First-principles data

transition-state theory on ωB97M-V//r²SCAN+rVV10 predicts that the ligand transfer F* + WCl6 → Cl* + WFCl5, which hands Cl to a top Si atom (originally bonded to 3 O and 1 F) on SiO2(101) (α-cristobalite) with 4.9 F nm⁻² (1.63 nm² surface cell) (remark: r2SCAN+rVV10 missed its lab check on barriers) has a log10 of the rate per vacant site in s⁻¹ for barrier crossing from the gas phase, 1 Torr and 150 °C of -15.8, a log10 of the rate per vacant site in s⁻¹ for barrier crossing from the gas phase, 1 Torr and 250 °C of -12.8, a log10 of the rate per vacant site in s⁻¹ for barrier crossing from the gas phase, 1 Torr and 350 °C of -10.7, a lg(k/s⁻¹) at 150 °C, reactant already adsorbed of -8.9, a lg(k/s⁻¹) at 250 °C, reactant already adsorbed of -5.0 and a lg(k/s⁻¹) at 350 °C, reactant already adsorbed of -2.4.